Simulation summary

Task: estimate the PBEsol result for Pd2SbSr (100) (Pnma) (11.6 Å film).
Answer: WF 4.23 eV

Q: What does vdW-DF2 give for AsCuSr (11-20) (P-6m2) (6.2 Å film)?
A: The WF is 3.86 eV.

Q: What does r2SCAN give for CoTi (001) (Cmcm) (4.0 Å film)?
A: The WF is 4.08 eV.

Q: What does r2SCAN give for a (100) slab of PS2Sc4Si (about 10 Å thick, with Lu for the outermost Sc)?
A: The WF is 3.46 eV.

Task: estimate the r2SCAN result for IrNi2Sc4 (0001) (R-3m) (7.2 Å film).
Answer: WF 2.67 eV

Task: estimate the mBEEF result for La3PSe2 (010) (C2/m) (19.1 Å film).
Answer: WF 2.52 eV

Task: estimate the PBEsol result for the (010) surface of Co2Pt2Cu (Imm2) (5.4 Å film).
Answer: WF 5.13 eV

Q: What does HSE06 give for a (100) slab of CaGaInPd2 (about 9 Å thick (on the ordered crystal's own axes), with Sn for the outermost Ga)?
A: The WF is 3.99 eV.

Task: estimate the OFR2 result for the (001) surface of Ni3P (Cmcm) (9.9 Å film).
Answer: WF 4.10 eV

Task: estimate the PBEsol result for Ge4MoRu (100) (P21/m) (6.3 Å film).
Answer: WF 4.61 eV

Task: estimate the r2SCAN+rVV10+SOC result for the (100) surface of CaY3Zr2N6 (C2/m) (7.1 Å film).
Answer: WF 2.25 eV

Task: estimate the BLYP result for the (110) surface of TiHfCN (P4/mmm) (6.6 Å film).
Answer: WF 2.62 eV

Q: What does TASK give for a nanosheet of nickel diselenide (P-3m1) (2 layers)?
A: The WF is 4.98 eV.

Q: What does LDA give for a nanosheet of MoS3SeTa (Cm) (2 layers) (remark: doubtful)?
A: The WF is 5.89 eV.

Q: What does r2SCAN give for Ge3NbTi4 (101) (I4/mcm) (9.0 Å film)?
A: The WF is 3.82 eV.

Task: estimate the optB88-vdW result for AlRhRuTi (110) (F-43m) (10.6 Å film).
Answer: WF 4.72 eV

Q: What does PBEsol give for the (100) surface of CrP (I41md) (7.5 Å film) (remark: doubtful)?
A: The WF is 4.79 eV.

Q: What does SCAN+rVV10 give for a (010) slab of CuO4Ru (about 9 Å thick ({100} on the underlying tetragonal axes), with Se for the outermost O)?
A: The WF is 5.82 eV.

Task: estimate the HSE06 result for the (100) surface of Ag8Al (I4/mmm) (8.5 Å film).
Answer: WF 4.15 eV

Task: estimate the PBEsol result for a (100) slab of AlRu4Ti3 (about 9 Å thick ({110} on the underlying cubic axes), with Ir for the outermost Al).
Answer: WF 4.74 eV

Q: What does LDA give for In3NiRh2Y3 (10-10) (P-62m) (19.3 Å film)?
A: The WF is 3.12 eV.

Q: What does LDA give for a (100) film of LaPdAuGe2 (about 9 Å thick (on the ordered crystal's own axes), with Cd for the outermost Au)?
A: The WF is 4.38 eV.

Q: What does LDA give for a nanosheet of copper(II) bromide (C2/m) (3 layers)?
A: The WF is 6.24 eV.

Q: What does r2SCAN+rVV10 give for CaNNiP (100) (P4/nmm) (9.0 Å film)?
A: The WF is 3.40 eV.